First-principles data

[DFT-r2SCAN] Mg2Mn3Al in P6_3/mmc: crystal density = 3.86 g/cc, E_compound − E_competing phases = 74 meV per atom, E_coh per atom = 2.83 eV atom⁻¹, density of states at the Fermi level = 0.67 per eV per atom
[DFT-r2SCAN] Na2GeTeO6 in P-31c: net magnetic moment μ = 0.00 μB/atom
[DFT-HSE06] Zn5In2Te8 in C2: calculated E_g = 1.72 eV
[r²SCAN+rVV10] Zr2ZnSb3 in P-4m2: K_0 = 97 GPa
[AMSET without the carriers' screening of phonons (r²SCAN's bands fitted to HSE06's, with spin-orbit coupling)] La2HgS4 in C2/m: AMSET hole drift mobility at T = 900 K = 0.0 cm²/Vs, maximum p-type power factor at 900 K from AMSET = 1.5 μW/(cm K²), AMSET-predicted Seebeck coefficient α at n_h = 10¹⁹ cm⁻³ and T = 900 K = 571 μV K⁻¹, ZT_max (p-type, T = 900 K, κ_ph assumed) = 0.13, μ_h (AMSET, 900 K, second-best axis) = 0.0 cm²/Vs, intrinsic hole–polar-phonon scattering rate at 900 K = 905.7 per ps
[r²SCAN+rVV10] perovskite DyGaO3: average volume per atom = 10.9 A^3/atom
[DFT-r2SCAN] Sc8C2N3 in C2/m: modulus of rigidity (G) = 89 GPa, Young modulus = 216 GPa
[DFT-r2SCAN] Fe3Co4Si in R-3m, (01-18) surface: WF = 4.87 eV